Calculated properties

- Cu3Au-type Mn₃Ge, absolute temperature 300 K: r²SCAN cubic forces at classical thermal displacements percent of harmonic 16, four phonon percent of heat carrying phonons scattering 11, tunnelling percent of conductivity 1
- MnPrGeO₅ (P-1, no. 2), absolute temperature 300 K: r²SCAN+U cubic forces at classical thermal displacements percent of harmonic 15, four phonon percent of heat carrying phonons scattering 5, tunnelling percent of conductivity 7
- indium gallium zinc oxide (Cmcm, no. 63), absolute temperature 300 K: r²SCAN cubic forces at classical thermal displacements percent of harmonic 17, four phonon percent of heat carrying phonons scattering 8, tunnelling percent of conductivity 2
- YbNaSiO₄ (Pnma, no. 62), absolute temperature 600 K: r²SCAN cubic forces at classical thermal displacements percent of harmonic 21, four phonon percent of heat carrying phonons scattering 10, tunnelling percent of conductivity 14
- AgPN₂ (I-42d, no. 122), absolute temperature 600 K: r²SCAN cubic forces at classical thermal displacements percent of harmonic 19, four phonon percent of heat carrying phonons scattering 26, tunnelling percent of conductivity 8
- NaYMgWO6 (P21), at 300 K: r²SCAN cubic forces at classical thermal displacements percent of harmonic 15, four phonon percent of heat carrying phonons scattering 4, tunnelling percent of conductivity 10
- TaBa₂As₃ (Cmcm, no. 63), absolute temperature 300 K: r²SCAN+rVV10 cubic forces at classical thermal displacements percent of harmonic 18, four phonon percent of heat carrying phonons scattering 6, tunnelling percent of conductivity 4
- InOBr (Pmmn), at 600 K: r²SCAN+rVV10 cubic forces at classical thermal displacements percent of harmonic 24, four phonon percent of heat carrying phonons scattering 29, tunnelling percent of conductivity 6
- HfBa₂O₄ (I4/mmm, no. 139), absolute temperature 300 K: r²SCAN cubic forces at classical thermal displacements percent of harmonic 15, four phonon percent of heat carrying phonons scattering 13, tunnelling percent of conductivity 6
- PtNa₂TeO₆ (P-31c, no. 163), absolute temperature 600 K: r²SCAN cubic forces at classical thermal displacements percent of harmonic 20, four phonon percent of heat carrying phonons scattering 16, tunnelling percent of conductivity 10
- Sc4Se5S (C2/m), at 600 K: r²SCAN cubic forces at classical thermal displacements percent of harmonic 28, four phonon percent of heat carrying phonons scattering 13, tunnelling percent of conductivity 14
- Ga₃PSe₃ (Pmn2₁, no. 31), absolute temperature 300 K: r²SCAN cubic forces at classical thermal displacements percent of harmonic 17, four phonon percent of heat carrying phonons scattering 14, tunnelling percent of conductivity 1
- AlCaGeF (P4/nmm, no. 129), absolute temperature 600 K: r²SCAN cubic forces at classical thermal displacements percent of harmonic 28, four phonon percent of heat carrying phonons scattering 17, tunnelling percent of conductivity 9
- TaSr₂Na₃O₆ (C2/m, no. 12), absolute temperature 300 K: r²SCAN cubic forces at classical thermal displacements percent of harmonic 18, four phonon percent of heat carrying phonons scattering 10, tunnelling percent of conductivity 7
- AlMnZnS₄ (Imma, no. 74), absolute temperature 600 K: r²SCAN cubic forces at classical thermal displacements percent of harmonic 26, four phonon percent of heat carrying phonons scattering 10, tunnelling percent of conductivity 13
- VAl₄O₇ (Cmcm, no. 63), absolute temperature 600 K: r²SCAN+U cubic forces at classical thermal displacements percent of harmonic 20, four phonon percent of heat carrying phonons scattering 11, tunnelling percent of conductivity 10
- PdGeSe₃ (C2/m, no. 12), absolute temperature 300 K: r²SCAN+rVV10 cubic forces at classical thermal displacements percent of harmonic 17, four phonon percent of heat carrying phonons scattering 15, tunnelling percent of conductivity 1
- Y₅Ge₃ (P6₃/mcm, no. 193), absolute temperature 300 K: r²SCAN cubic forces at classical thermal displacements percent of harmonic 15, four phonon percent of heat carrying phonons scattering 10, tunnelling percent of conductivity 6
- SnMgTeO₆ (P321, no. 150), absolute temperature 600 K: r²SCAN cubic forces at classical thermal displacements percent of harmonic 18, four phonon percent of heat carrying phonons scattering 6, tunnelling percent of conductivity 14
- wurtsalt ZrZnN₂ (P3m1, no. 156), absolute temperature 600 K: r²SCAN cubic forces at classical thermal displacements percent of harmonic 22, four phonon percent of heat carrying phonons scattering 17, tunnelling percent of conductivity 11
- Rb₂TiI₆O₁₈ (R-3, no. 148), absolute temperature 300 K: r²SCAN cubic forces at classical thermal displacements percent of harmonic 16, four phonon percent of heat carrying phonons scattering 12, tunnelling percent of conductivity 31
- In₂Ag₂TeSe₃ (C2, no. 5), absolute temperature 300 K: r²SCAN+rVV10 cubic forces at classical thermal displacements percent of harmonic 24, four phonon percent of heat carrying phonons scattering 38, tunnelling percent of conductivity 17
- CrMn₂Se₆ (C2/m, no. 12), absolute temperature 300 K: r²SCAN+rVV10 cubic forces at classical thermal displacements percent of harmonic 19, four phonon percent of heat carrying phonons scattering 6, tunnelling percent of conductivity 1
- TiSc₂CoO₆ (R3, no. 146), absolute temperature 600 K: r²SCAN+U cubic forces at classical thermal displacements percent of harmonic 21, four phonon percent of heat carrying phonons scattering 11, tunnelling percent of conductivity 20
- La3MnS6 (Cmc21), at 300 K: r²SCAN+rVV10 cubic forces at classical thermal displacements percent of harmonic 22, four phonon percent of heat carrying phonons scattering 5, tunnelling percent of conductivity 12
- Mg7NiSi4O16 (P-1), at 600 K: r²SCAN+U cubic forces at classical thermal displacements percent of harmonic 19, four phonon percent of heat carrying phonons scattering 8, tunnelling percent of conductivity 17
- MoCu₂Se₄ (P-42m, no. 111), absolute temperature 600 K: r²SCAN+rVV10 cubic forces at classical thermal displacements percent of harmonic 25, four phonon percent of heat carrying phonons scattering 19, tunnelling percent of conductivity 5
- CuDy₂RbSe₄ (Cmcm, no. 63), absolute temperature 300 K: r²SCAN+rVV10 cubic forces at classical thermal displacements percent of harmonic 21, four phonon percent of heat carrying phonons scattering 12, tunnelling percent of conductivity 7
- Li2CdSiS4 (Pmn21), at 600 K: r²SCAN cubic forces at classical thermal displacements percent of harmonic 29, four phonon percent of heat carrying phonons scattering 20, tunnelling percent of conductivity 9
- GaSr₃Na₃P₄ (P6₃mc, no. 186), absolute temperature 300 K: r²SCAN+rVV10 cubic forces at classical thermal displacements percent of harmonic 20, four phonon percent of heat carrying phonons scattering 6, tunnelling percent of conductivity 16
- ScHoS₃ (Pnma, no. 62), absolute temperature 300 K: r²SCAN cubic forces at classical thermal displacements percent of harmonic 16, four phonon percent of heat carrying phonons scattering 17, tunnelling percent of conductivity 15
- Na3Ca2TaO6 (Fddd), at 600 K: r²SCAN cubic forces at classical thermal displacements percent of harmonic 24, four phonon percent of heat carrying phonons scattering 14, tunnelling percent of conductivity 24